Computed values

When Ga at the Σ9 (221)[1-10] symmetric tilt grain boundary in fcc Al (substituting on the most open Al site, one solute atom per 0.96 nm²) is calculated with r2SCAN (remark: this method missed its lab check), the E_seg relative to a substitutional site in bulk Al (negative if bound) is -0.21 eV.
We ran PBEsol on Ti at the Al(111)/Ti-terminated TiN(111) coincidence interface (interfacial solute density of one atom per 0.90 nm², 13:12 surface cells in coincidence at 16.1°, TiN side strained by -1.7% and -1.7%) (remark: not checked against measurements; an idealized interface, with no sites tried inside the TiN; may depend on the cell's size) and found that its segregation energy at the most stable site, relative to a substitutional site in bulk Al (negative = favorable segregation) is -0.20 eV.